{"formula": "Re4Tc", "sg": "P63/mmc", "xc": "r2SCAN", "ρ_calc [g/cc]": 19.11, "E_coh [eV atom⁻¹]": 7.25, "Fermi-level density of states [per eV per atom]": 0.753}
{"formula": "Nb3C2S", "sg": "R3m", "xc": "r2SCAN", "formation energy from the elements [eV atom⁻¹]": -0.8}